Calculated properties

Task: estimate the r2SCAN+rVV10 with HSE06 band edges result for Ni3Se2(10-11) (R32) on a SnF4(001) (I4/mmm) substrate (remark: this method failed a lab check: a barrier's change between two metals on one substrate).
Answer: φBn 0.0186 eV and φBp 5.52 eV

Task: estimate the r2SCAN with HSE06 band edges result for PdCoO2/Ga2AsSb(001) (remark: this method failed a lab check: a barrier's change between two contacts on one III–V crystal; this method failed a lab check: a barrier's change between two nitrides or other such compounds on Si or Ge).
Answer: φBn 0.284 eV and φBp 0.128 eV

Task: estimate the r2SCAN+rVV10 with HSE06 band edges result for YP(100) (Fm-3m) on a LiI(100) (Fm-3m) substrate (remark: this method failed a lab check: a barrier's change between two metals on one substrate).
Answer: φBn 2.81 eV and φBp 2.15 eV

Task: estimate the r2SCAN+rVV10 with HSE06 band edges result for Hf(0001) (P6_3/mmc) on a C(111) (Fd-3m) substrate, lattice match 3 (remark: this method failed a lab check: a barrier's change between two metals on one substrate).
Answer: φBn 4.09 eV and φBp 1.22 eV

Task: estimate the r2SCAN+rVV10 with HSE06 band edges result for Cu3Ge(100) (Pmmn) on a MgSb2O6(101) (P4_2/mnm) substrate (remark: this method failed a lab check: a barrier's change between two metals on one substrate).
Answer: φBn 0.0162 eV and φBp 3.26 eV

Q: What does r2SCAN+rVV10 with HSE06 band edges give for Mo(100) (Im-3m) on a B4C(010) (Cm) substrate (remark: this method failed a lab check: a barrier's change between two metals on one substrate)?
A: The φBn is 2.43 eV and the φBp is 1.35 eV.

Task: estimate the r2SCAN+rVV10 with HSE06 band edges result for TbHg(100) (Pm-3m) on a LiCl(100) (Fm-3m) substrate (remark: this method failed a lab check: a barrier's change between two metals on one substrate; 4f levels left out).
Answer: φBn 2.28 eV and φBp 5.61 eV

Q: What does r2SCAN+rVV10 with HSE06 band edges give for MoB(001) (I4_1/amd) on a GeO2(100) (P4_2/mnm) substrate (remark: this method failed a lab check: a barrier's change between two metals on one substrate)?
A: The φBn is 0.572 eV and the φBp is 3.18 eV.

Task: estimate the r2SCAN+rVV10 with HSE06 band edges result for a film of Ir(001) on NaTaO3(001) (orthorhombic perovskite structure).
Answer: φBn 0.949 eV

Q: What does r2SCAN+rVV10 with HSE06 band edges give for HfB2(0001) (P6/mmm) on an AlN(0001)B (P6_3mc) substrate, lattice match 2 (remark: this method failed a lab check: a barrier's change between two metals on one substrate)?
A: The φBn is 1.06 eV and the φBp is 4.58 eV.

Task: estimate the r2SCAN+rVV10 with HSE06 band edges result for P42/mnm MoO2(101) on F-43m AlSb(110) (remark: this method failed a lab check: a barrier's change between two metals on one substrate).
Answer: φBn 1.16 eV and φBp 0.391 eV

Task: estimate the r2SCAN+rVV10 with HSE06 band edges result for a film of Re(0001) on Ti-ended PbTiO3(100) (tetragonal perovskite structure).
Answer: φBn 0.790 eV

Q: What does r2SCAN+rVV10 with HSE06 band edges give for monolayer Sb2Te3 in contact with Ta(111) (remark: the sheet didn't stay whole; this method failed a lab check: a barrier's change between two contacts, against spectra)?
A: The φBn is 0.169 eV and the φBp is 0.565 eV.

Task: estimate the r2SCAN+rVV10 with HSE06 band edges result for Au(111) (Fm-3m) on a Ge2ON2(100) (Cmc2_1) substrate (remark: this method failed a lab check: a barrier's change between two metals on one substrate).
Answer: φBn 2.40 eV and φBp 2.06 eV

Q: What does r2SCAN with HSE06 band edges give for Zr5Ge3/Si(001)?
A: The φBn is 0.370 eV and the φBp is 0.749 eV.

Task: estimate the r2SCAN with hybrid band edges result for the interface between Si0.6Al0.4N1.2 and 4H-SiC (remark: a learned potential made the glass; this method failed a lab check: barrier for electrons).
Answer: electron tunneling barrier 0.851 eV